Simulation summary

Formula & Case & Functional & Remark & Result \\
\hline
layered hexagonal (held flat) Al0.67Sc0.33N with Mg on 12.5% of the cation sites and compensating vacancies on 4.17% of the N sites & stress-free, one quasi-random Al26Sc16Mg6N46 cell & r²SCAN+rVV10 & - & volume per cation site 22.50 Å³; c/a ratio 1.235 \\
ZrO$_{2}$:Ba (Pca2₁, 3.12% cation-site substitution, 1.56% of O sites vacant for charge balance) & (111) layer under equibiaxial strain of -2%, one Zr$_{31}$BaO$_{63}$ special quasi-random cell, domain-wall-free switching with interchange of spacer and polar sublayers & r²SCAN+rVV10 & - & volume per cation site (at the transition state) 34.00 Å³; calculated band gap (at the transition state) 4.20 eV \\
polar orthorhombic (Pca21) ZrO2 with Ge on 6.25% of the cation sites & (111) film at 0% biaxial strain, one quasi-random Zr30Ge2O64 cell, uniform polarization reversal with oxygen crossing the cation planes, through Pbcm & r²SCAN+rVV10 & - & volume per cation site (at the transition state) 33.06 Å³; calculated band gap (at the transition state) 4.01 eV \\
AlN with 12.5% cation-site Ge doping compensated by 4.17% cation-site vacancies in the layered-hexagonal (h-BN-type) phase, layers held planar & zero pressure, one Al$_{40}$Ge$_{6}$N$_{48}$ SQS & r²SCAN+rVV10 & - & volume per cation site 19.58 Å³; c/a ratio 1.273 \\
Hf$_{0.5}$Zr$_{0.5}$O$_{2}$:Ca (Pca2₁, 3.12% cation-site substitution, 1.56% of O sites vacant for charge balance) & (111) thin film, -2% epitaxial strain, one Zr$_{16}$Hf$_{15}$CaO$_{63}$ SQS supercell, lowest unconstrained path found for ferroelectric switching of 32 f.u. & r²SCAN+rVV10 & - & volume per cation site (at the transition state) 33.21 Å³; calculated band gap (at the transition state) 4.12 eV \\
zinc blende GaN with Ca on 8.33% of the cation sites and Si on 8.33% of the cation sites & stress-free, one quasi-random Ga40Ca4Si4N48 cell & r²SCAN+rVV10 & - & volume per cation site 23.08 Å³ \\
layered hexagonal (held flat) AlN with In on 16.7% of the cation sites & clamped to the wurtzite phase's (0001) plane at 0% biaxial strain, one quasi-random Al40In8N48 cell & r²SCAN+rVV10 & - & volume per cation site 20.30 Å³; c/a ratio 1.469; mean in-plane stress (positive if tensile) -29.6 GPa \\
Hf$_{0.5}$Zr$_{0.5}$O$_{2}$:B (Pca2₁, 6.25% cation-site substitution, 1.56% of O sites vacant for charge balance) & cell relaxed to zero stress, single Hf$_{15}$Zr$_{15}$B$_{2}$O$_{63}$ SQS, all units switched together via the tetragonal structure & r²SCAN+rVV10 & the tetragonal structure is distorted & volume per cation site (at the transition state) 33.69 Å³; calculated band gap (at the transition state) 4.49 eV \\
centrosymmetric orthorhombic (Pbcn) HfO$_{2}$ with Ca dopants on 3.12% of the metal sites and dopant-compensating vacancies on 1.56% of the O sites & in-plane cell vectors of the polar phase's (001) plane scaled by -2% biaxial strain, own orientation of lowest energy, one special quasi-random Hf$_{31}$CaO$_{63}$ cell & r²SCAN+rVV10 & - & volume per cation site 35.96 Å³; mean in-plane stress (positive if tensile) -3.1 GPa \\
GaN, layered hexagonal structure, planar layers (constrained) & in-plane lattice fixed to that of wurtzite (0001) at -3% biaxial strain & r²SCAN+rVV10 & - & volume per cation site 24.13 Å³; c/a ratio 1.904; mean in-plane stress (positive if tensile) -15.0 GPa \\
wurtzite-type AlN with lithium substituted on 12.5% and phosphorus on 12.5% of the cation sites & zero pressure, one Al$_{36}$Li$_{6}$P$_{6}$N$_{48}$ SQS & r²SCAN+rVV10 & - & volume per cation site 20.48 Å³; c/a ratio 1.598; mean internal parameter u 0.3874 \\
rock salt Al0.75Sc0.25N with O on 6.25% of the anion sites and compensating vacancies on 2.08% of the cation sites & stress-free, one quasi-random Al35Sc12N45O3 cell & r²SCAN+rVV10 & - & volume per cation site 18.08 Å³ \\
gallium-doped wurtzite Al$_{0.75}$Sc$_{0.25}$N (8.33% of cation sites) & (0001) film, biaxial strain ε = +2%, one quasi-random cation arrangement in an Al$_{32}$Sc$_{12}$Ga$_{4}$N$_{48}$ cell & r²SCAN+rVV10 & - & volume per cation site 23.03 Å³; c/a ratio 1.496; mean internal parameter u 0.3995; mean in-plane stress (positive if tensile) 6.4 GPa \\
charge-compensated Gd-doped tetragonal ZrO$_{2}$ (P42/nmc) with Gd on 6.25% of cation sites and vacancies on 1.56% of O sites & in-plane cell vectors of the polar phase's (111) plane scaled by +2% biaxial strain, own orientation of lowest energy, one special quasi-random Zr$_{30}$Gd$_{2}$O$_{63}$ cell & r²SCAN+rVV10 & the tetragonal cell is distorted, and is tetragonal only on average & volume per cation site 34.62 Å³; mean in-plane stress (positive if tensile) 4.2 GPa \\
Lu,Nb-codoped polar orthorhombic HfO$_{2}$ (Pca2₁) with 3.12% Lu and 3.12% Nb on the cation sites & zero pressure, one Hf$_{30}$LuNbO$_{64}$ SQS & r²SCAN+rVV10 & - & volume per cation site 33.15 Å³; mean polar displacement of the anions from their fluorite sites 0.286 Å \\
polar orthorhombic (Pca21) ZrO$_{2}$ with Ti on 6.25% of the cation sites & (001) epitaxial film, biaxial strain of -3%, alloy modelled by one Zr$_{30}$Ti$_{2}$O$_{64}$ SQS, spatially uniform switching by oxygen transit through the metal planes, via Pbcm & r²SCAN+rVV10 & - & volume per cation site (at the transition state) 32.18 Å³; calculated band gap (at the transition state) 3.53 eV \\
Al,Ce-codoped polar orthorhombic (Pca2_1) ZrO$_{2}$ with Al on 6.25% and Ce on 3.12% of the cation sites and compensating vacancies on 1.56% of the O sites & zero pressure, one Zr$_{29}$Al$_{2}$CeO$_{63}$ SQS & r²SCAN+rVV10 & - & volume per cation site 33.73 Å³; mean polar displacement of the anions from their fluorite sites 0.240 Å \\
Ga,Ta-codoped polar orthorhombic ZrO$_{2}$ (Pca2₁) with 3.12% Ga and 3.12% Ta on the cation sites & zero pressure, one Zr$_{30}$GaTaO$_{64}$ SQS & r²SCAN+rVV10 & - & volume per cation site 33.74 Å³; mean polar displacement of the anions from their fluorite sites 0.274 Å \\
wurtzite-type AlN with calcium substituted on 4.17% and hafnium on 4.17% of the cation sites & zero stress, single Al$_{44}$Ca$_{2}$Hf$_{2}$N$_{48}$ SQS, homogeneous polarization switching via the nonpolar h-BN-like phase & r²SCAN+rVV10 & - & volume per cation site (at the transition state) 20.43 Å³; c/a ratio (at the transition state) 1.295; calculated band gap (at the transition state) 3.23 eV \\
polar orthorhombic (Pca21) HfO2 with Ti on 6.25% of the cation sites & (111) film at -1% biaxial strain, one quasi-random Hf30Ti2O64 cell, lowest unconstrained path found for polarization reversal in 32 formula units & r²SCAN+rVV10 & - & volume per cation site (at the transition state) 32.76 Å³; calculated band gap (at the transition state) 3.40 eV \\
oxygen-deficient antipolar Pbca Hf$_{0.5}$Zr$_{0.5}$O$_{2}$ with cation fractions of 3.12% Gd and 3.12% Sc compensated by vacancies at 1.56% of the oxygen positions & zero pressure, one Hf$_{15}$Zr$_{15}$GdScO$_{63}$ SQS & r²SCAN+rVV10 & - & volume per cation site 33.47 Å³ \\
antipolar Pbca phase of HfO$_{2}$ with La and W substituted on 12.5% and 6.25% of the cation sites, respectively & zero pressure, one Hf$_{26}$La$_{4}$W$_{2}$O$_{64}$ SQS & r²SCAN+rVV10 & - & volume per cation site 34.37 Å³ \\
Gd,Sc-codoped polar orthorhombic (Pca2_1) Hf$_{0.5}$Zr$_{0.5}$O$_{2}$ with Gd on 6.25% and Sc on 6.25% of the cation sites and compensating vacancies on 3.12% of the O sites & fully relaxed, one Hf$_{14}$Zr$_{14}$Gd$_{2}$Sc$_{2}$O$_{62}$ SQS, lowest unconstrained polarization switching pathway found for 32 f.u. & r²SCAN+rVV10 & the polar phase is strongly distorted; 4f levels left out & volume per cation site (at the transition state) 34.00 Å³; calculated band gap (at the transition state) 4.23 eV \\
charge-compensated Sr-doped tetragonal ZrO$_{2}$ (P42/nmc) with Sr on 3.12% of cation sites and vacancies on 1.56% of O sites & in-plane cell vectors of the polar phase's (111) plane scaled by +1% biaxial strain, own orientation of lowest energy, one special quasi-random Zr$_{31}$SrO$_{63}$ cell & r²SCAN+rVV10 & - & volume per cation site 34.24 Å³; mean in-plane stress (positive if tensile) 2.4 GPa \\
nonpolar Pbcn phase of HfO$_{2}$ with 3.12% cation-site Sc and 1.56% anion-site F substitution & zero pressure, one Hf$_{31}$ScO$_{63}$F SQS & r²SCAN+rVV10 & - & volume per cation site 36.44 Å³ \\
ZrO$_{2}$:Lu (Pca2₁, 6.25% cation-site substitution, 1.56% of O sites vacant for charge balance) & (001) film, biaxial strain ε = +2%, one quasi-random cation arrangement in a Zr$_{30}$Lu$_{2}$O$_{63}$ cell & r²SCAN+rVV10 & - & volume per cation site 35.10 Å³; mean polar displacement of the anions from their fluorite sites 0.250 Å; mean in-plane stress (positive if tensile) 7.8 GPa \\
wurtzite GaN with hafnium substituted on 12.5% of cation sites and a compensating cation-vacancy concentration of 4.17% of cation sites & zero pressure, one Ga$_{40}$Hf$_{6}$N$_{48}$ SQS & r²SCAN+rVV10 & - & volume per cation site 23.38 Å³; c/a ratio 1.593; mean internal parameter u 0.3875 \\
polar orthorhombic (Pca21) HfO2 with Ce on 6.25% of the cation sites & (111) film at +1% biaxial strain, one quasi-random Hf30Ce2O64 cell, uniform polarization reversal with oxygen crossing the cation planes, through Pbcm & r²SCAN+rVV10 & - & volume per cation site (at the transition state) 33.39 Å³; calculated band gap (at the transition state) 2.32 eV \\
ZrO$_{2}$:Mg (Pca2₁, 3.12% cation-site substitution, 1.56% of O sites vacant for charge balance) & (111) thin film, -2% epitaxial strain, one Zr$_{31}$MgO$_{63}$ SQS supercell, lowest unconstrained path found for ferroelectric switching of 32 f.u. & r²SCAN+rVV10 & - & volume per cation site (at the transition state) 33.46 Å³; calculated band gap (at the transition state) 4.21 eV \\
layered hexagonal ZnO (layers constrained to be planar) with 50% of all cations replaced by Mg, exclusively in alternate basal planes & supercell of Zn$_{24}$Mg$_{24}$O$_{48}$, σ$_{ij}$ = 0 for all components & r²SCAN+rVV10 & - & volume per cation site 22.12 Å³; c/a ratio 1.232 \\
Hf$_{0.5}$Zr$_{0.5}$O$_{2}$:Y (Pca2₁, 6.25% cation-site substitution, 1.56% of O sites vacant for charge balance) & (111) epitaxial film, biaxial strain of +1%, alloy modelled by one Hf$_{15}$Zr$_{15}$Y$_{2}$O$_{63}$ SQS, spatially uniform switching by oxygen transit through the metal planes, via Pbcm & r²SCAN+rVV10 & - & volume per cation site (at the transition state) 33.71 Å³; calculated band gap (at the transition state) 3.91 eV \\
O-deficient t-HfO$_{2}$ (P42/nmc) with 1.56% of O sites vacant and uncompensated & supercell of Hf$_{32}$O$_{63}$, σ$_{ij}$ = 0 for all components & r²SCAN+rVV10 & - & volume per cation site 32.88 Å³ \\